[r2SCAN] orthorhombic Ti5VC3 [Cmmm, orthorhombic]: B_0 = 199 GPa
[r2SCAN] tetragonal ScTaAl2 [P4/mmm, tetragonal]: B_0 = 117 GPa